Calculated properties

crystal  symmetry  case  method  remark  energy of cleavage [J/m2]
rhombohedral BiSbSeTe2  R3m, no. 160  2D slab, 2L  PBE+D3(BJ)  -  0.45
monoclinic ZrSn3S8  C2/m, no. 12  2D slab, 1-layer-thick film  SevenNet-l3i5+D3(BJ) (machine-learned potential)  -  0.35
trigonal InGaSe2  P3m1, no. 156  2D slab, 2L  PBE+D3(BJ)  -  0.31
In2SeS  P-3m1  sheet, 2 layers  PET-OMat-S+D3(BJ) (machine-learned potential)  -  0.33
hexagonal graphite (carbon)  -  2D slab, 3L  DFT-LDA  doubtful  0.10
monoclinic Bi4Sb2Te9  C2/m, no. 12  2D slab, 2L  MACE-MPA-0+D3(BJ) (machine-learned potential)  -  0.48
monoclinic BiSb3Se3Te3  Pm, no. 6  2D slab, 2L  PET-MAD-S 1.6+D3(BJ) (machine-learned potential)  -  0.34
trigonal Pt3SSe5  P31m, no. 157  2D slab, 1-layer-thick film  PET-OMat-S+D3(BJ) (machine-learned potential)  -  0.68